Computed values

We ran HSE06 hybrid DFT on a Br(O) center in orthorhombic lead zirconate (on 4f with 2 zirconium neighbours averaging 2.05 Å, atoms exchanged with the pure elements) (remark: a lower state may be missing; not checked against measurements) and found that its formation energy with Fermi level in mid gap is 3.14 eV, its most stable charge with Fermi level in mid gap is 1 e, its formation energy with Fermi level at valence band top (charge +1) is 1.18 eV and its formation energy with Fermi level at valence band top (charge -1) is 8.38 eV.
We ran r2SCAN with HSE06 band edges on Sb on Si's site in ZrSiO4 in I41/amd (with the pure elements as reservoirs) (remark: not converged with the cell's size; not checked against measurements) and found that its formation energy with Fermi level in mid gap is 7.44 eV and its most stable charge with Fermi level in mid gap is 1 e.
When Re on In's site in InAl7N8 in Cm (an ordered alloy, with the pure elements as reservoirs) is calculated with HSE06 hybrid DFT (remark: a hybrid suits this metal reservoir poorly; not checked against measurements), the formation energy with Fermi level in mid gap is 2.27 eV, the most stable charge with Fermi level in mid gap is 2 e, the formation energy with Fermi level at valence band top (charge +4) is -3.02 eV, the formation energy with Fermi level at valence band top (charge +3) is -2.88 eV, the formation energy with Fermi level at valence band top (charge +2) is -2.27 eV and the formation energy with Fermi level at valence band top (charge +1) is 0.06 eV.
When an I(P) center in In4AsP3 in P-43m, No. 215 (atomically ordered alloy, each species in equilibrium with its pure elemental phase) is calculated with r2SCAN+rVV10 with HSE06 band edges (remark: not converged with the cell's size; not checked against measurements), the formation energy with Fermi level in mid gap is 0.52 eV and the most stable charge with Fermi level in mid gap is 2 e.
We ran rev-vdW-DF2 with HSE06 band edges on a Si(Se) center in rock-salt lead selenide (each chemical potential set to the energy per atom of the pure element) (remark: not checked against measurements) and found that its formation energy with Fermi level in mid gap is 2.84 eV and its most stable charge with Fermi level in mid gap is -2 e.
When interstitial Cl in BiSbTe3 in P2/m (an ordered alloy, with the pure elements as reservoirs) is calculated with HSE06 hybrid DFT (remark: an unsure finite-size correction; a lower state may be missing; not checked against measurements), the formation energy with Fermi level in mid gap is 0.47 eV, the most stable charge with Fermi level in mid gap is -1 e, the formation energy with Fermi level at valence band top (charge +1) is 0.25 eV and the formation energy with Fermi level at valence band top (charge -1) is 0.79 eV.
We ran rev-vdW-DF2 with HSE06 band edges on a Br(Se) center in MgZn7Se8 in F-43m, No. 216 (ordered alloy, 16e site, 3Zn+1Mg neighbours, mean bond 2.47 Å, μi set to the pure elemental phases) (remark: not checked against measurements) and found that its formation energy with Fermi level in mid gap is 0.16 eV and its most stable charge with Fermi level in mid gap is 1 e.
We ran r2SCAN with HSE06 band edges on a Si(i) center in rhombohedral perovskite lanthanum aluminate (each chemical potential set to the energy per atom of the pure element) (remark: a lower state may be missing; an unsure finite-size correction; not checked against measurements) and found that its formation energy with Fermi level in mid gap is 5.04 eV and its most stable charge with Fermi level in mid gap is 4 e.
When a Mn(Al) center in Al2SbAs in P-4m2, No. 115 (atomically ordered alloy, each species in equilibrium with its pure elemental phase) is calculated with r2SCAN+rVV10 with HSE06 band edges (remark: not checked against measurements), the formation energy with Fermi level in mid gap is 0.82 eV and the most stable charge with Fermi level in mid gap is -1 e.
When a Be(Ti) center in tetragonal lead titanate (each chemical potential set to the energy per atom of the pure element) is calculated with HSE06 hybrid DFT (remark: a hybrid suits this metal reservoir poorly; not checked against measurements), the formation energy with Fermi level in mid gap is 4.15 eV, the most stable charge with Fermi level in mid gap is -2 e, the formation energy with Fermi level at valence band top (charge 0) is 6.21 eV and the formation energy with Fermi level at valence band top (charge -2) is 7.27 eV.
When a Cu(Al) center in B3 aluminum phosphide (each chemical potential set to the energy per atom of the pure element) is calculated with HSE06 hybrid DFT (remark: not checked against measurements), the formation energy with Fermi level in mid gap is 2.94 eV, the most stable charge with Fermi level in mid gap is -1 e, the formation energy with Fermi level at valence band top (charge 0) is 3.33 eV, the formation energy with Fermi level at valence band top (charge -1) is 4.08 eV and the formation energy with Fermi level at valence band top (charge -2) is 5.45 eV.
We ran rev-vdW-DF2 with HSE06 band edges on a Pb(Ge) center in cristobalite-like germanium diselenide in I-42d, No. 122 (each chemical potential set to the energy per atom of the pure element) (remark: not checked against measurements) and found that its formation energy with Fermi level in mid gap is 0.79 eV and its most stable charge with Fermi level in mid gap is 0.00 e.
We ran r2SCAN with HSE06 band edges on a Cu(i) center in GaAl3P4 in P-43m, No. 215 (atomically ordered alloy, each species in equilibrium with its pure elemental phase) (remark: a lower state may be missing; not checked against measurements) and found that its formation energy with Fermi level in mid gap is 1.12 eV and its most stable charge with Fermi level in mid gap is 1 e.
When a Ce(B) center in zinc-blende boron nitride (each chemical potential set to the energy per atom of the pure element) is calculated with HSE06 hybrid DFT (remark: not converged with the cell's size; a hybrid suits this metal reservoir poorly; not checked against measurements), the formation energy with Fermi level in mid gap is 11.61 eV, the most stable charge with Fermi level in mid gap is 1 e, the formation energy with Fermi level at valence band top (charge +1) is 8.71 eV and the formation energy with Fermi level at valence band top (charge 0) is 12.34 eV.
We ran r2SCAN with HSE06 band edges on a Co(i) center in cubic zinc sulfide (each chemical potential set to the energy per atom of the pure element) (remark: a lower state may be missing; not checked against measurements) and found that its formation energy with Fermi level in mid gap is 2.02 eV and its most stable charge with Fermi level in mid gap is 1 e.
When a Ca(Mg) center in MgZnSe2 in P-4m2, No. 115 (atomically ordered alloy, each species in equilibrium with its pure elemental phase) is calculated with HSE06 hybrid DFT (remark: not checked against measurements), the formation energy with Fermi level in mid gap is -0.52 eV, the most stable charge with Fermi level in mid gap is 0.00 e and the formation energy with Fermi level at valence band top (charge 0) is -0.52 eV.
When a Ni(Al) center in GaAlSb2 in P-4m2, No. 115 (atomically ordered alloy, each species in equilibrium with its pure elemental phase) is calculated with r2SCAN+rVV10 with HSE06 band edges (remark: not checked against measurements), the formation energy with Fermi level in mid gap is 1.55 eV and the most stable charge with Fermi level in mid gap is -1 e.
We ran HSE06 hybrid DFT on Re on Ga's site in Ga7AlAs8 in F-43m (an ordered alloy, on the 4a site with 4 As neighbours at a mean 2.46 Å, with the pure elements as reservoirs) (remark: a hybrid suits this metal reservoir poorly; not checked against measurements) and found that its formation energy with Fermi level in mid gap is 3.18 eV, its most stable charge with Fermi level in mid gap is 0.00 e, its formation energy with Fermi level at valence band top (charge +1) is 2.87 eV and its formation energy with Fermi level at valence band top (charge 0) is 3.18 eV.
When a B(O) center in wurtzite zinc oxide in P63mc, No. 186 (each chemical potential set to the energy per atom of the pure element) is calculated with HSE06 hybrid DFT (remark: not checked against measurements), the formation energy with Fermi level in mid gap is 2.44 eV, the most stable charge with Fermi level in mid gap is 3 e and the formation energy with Fermi level at valence band top (charge +3) is -1.38 eV.
When a Sc(Al) center in Ga3AlP4 in P-43m, No. 215 (atomically ordered alloy, each species in equilibrium with its pure elemental phase) is calculated with rev-vdW-DF2 with HSE06 band edges (remark: not checked against measurements), the formation energy with Fermi level in mid gap is 0.13 eV and the most stable charge with Fermi level in mid gap is 0.00 e.
We ran rev-vdW-DF2 with HSE06 band edges on interstitial Ru in Al4Sb3As in P-43m (an ordered alloy, with the pure elements as reservoirs) (remark: a lower state may be missing; not checked against measurements) and found that its formation energy with Fermi level in mid gap is 1.98 eV and its most stable charge with Fermi level in mid gap is 1 e.
We ran HSE06 hybrid DFT on Pb on Hf's site in HfSiO4 in I41/amd (with the pure elements as reservoirs) (remark: a hybrid suits this metal reservoir poorly; not checked against measurements) and found that its formation energy with Fermi level in mid gap is 9.66 eV, its most stable charge with Fermi level in mid gap is 0.00 e, its formation energy with Fermi level at valence band top (charge 0) is 9.66 eV, its formation energy with Fermi level at valence band top (charge -1) is 13.31 eV and its formation energy with Fermi level at valence band top (charge -2) is 17.04 eV.
When an Ag(Ga) center in luzonite Ga3AlAs4 (atomically ordered alloy, each species in equilibrium with its pure elemental phase) is calculated with r2SCAN with HSE06 band edges (remark: not checked against measurements), the formation energy with Fermi level in mid gap is 2.27 eV and the most stable charge with Fermi level in mid gap is -2 e.
When a B(i) center in MgZn3Se4 in P-43m, No. 215 (atomically ordered alloy, each species in equilibrium with its pure elemental phase) is calculated with rev-vdW-DF2 with HSE06 band edges (remark: a lower state may be missing; not checked against measurements), the formation energy with Fermi level in mid gap is 3.58 eV and the most stable charge with Fermi level in mid gap is 1 e.
We ran rev-vdW-DF2 with HSE06 band edges on a Sb(Pb) center in galena (lead sulfide) (each chemical potential set to the energy per atom of the pure element) (remark: not checked against measurements) and found that its formation energy with Fermi level in mid gap is 0.96 eV and its most stable charge with Fermi level in mid gap is 1 e.
When a Pb(C) center in silicon carbodiimide nitride in Aea2, No. 41 (each chemical potential set to the energy per atom of the pure element) is calculated with r2SCAN with HSE06 band edges (remark: not converged with the cell's size; not checked against measurements), the formation energy with Fermi level in mid gap is 4.99 eV and the most stable charge with Fermi level in mid gap is -1 e.
When a H(i) center in ordered inverse spinel zinc orthostannate in P4122, No. 91 (each chemical potential set to the energy per atom of the pure element) is calculated with HSE06 hybrid DFT (remark: a lower state may be missing; not checked against measurements), the formation energy with Fermi level in mid gap is -0.87 eV, the most stable charge with Fermi level in mid gap is 1 e and the formation energy with Fermi level at valence band top (charge +1) is -2.52 eV.
When a Si(i) center in dysprosium oxide in Ia-3, No. 206 (growth conditions chosen to minimise the dopant's formation energy, Si chemical potential 0 eV referenced to the element) is calculated with r2SCAN with HSE06 band edges (remark: a lower state may be missing; an unsure finite-size correction; the guest's 4f shell is frozen; not checked against measurements), the formation energy with Fermi level in mid gap is 0.15 eV.
When a K(Ge) center in Ge4Se3S in P-1, No. 2 (ordered alloy, 2i site coordinated by 1 S and 2 Se, average bond length 2.53 Å, elemental reservoirs) is calculated with HSE06 hybrid DFT (remark: not checked against measurements), the formation energy with Fermi level in mid gap is -1.71 eV, the most stable charge with Fermi level in mid gap is -1 e and the formation energy with Fermi level at valence band top (charge -1) is -0.97 eV.
We ran rev-vdW-DF2 with HSE06 band edges on Co on In's site in InAlP2 in P-4m2 (with the pure elements as reservoirs) (remark: not checked against measurements) and found that its formation energy with Fermi level in mid gap is 1.21 eV and its most stable charge with Fermi level in mid gap is -1 e.
When an O(Te) center in Mg3CdTe4 in P-43m, No. 215 (atomically ordered alloy, each species in equilibrium with its pure elemental phase) is calculated with rev-vdW-DF2 with HSE06 band edges (remark: not checked against measurements), the formation energy with Fermi level in mid gap is -2.14 eV and the most stable charge with Fermi level in mid gap is 0.00 e.
We ran rev-vdW-DF2 with HSE06 band edges on an Ag(Mo) center in 3R-molybdenum disulfide in R3m, No. 160 (each chemical potential set to the energy per atom of the pure element) (remark: not checked against measurements) and found that its formation energy with Fermi level in mid gap is 6.74 eV and its most stable charge with Fermi level in mid gap is -1 e.